First-principles data

According to rev-vdW-DF2, NH3 on Ru(0001) at an initial Cp coverage of 1.9 nm⁻² (1.59 nm² of surface per periodic cell) (remark: this method missed its lab check on clean surfaces) has an adsorbate binding energy (negative = attractive) of -0.82 eV.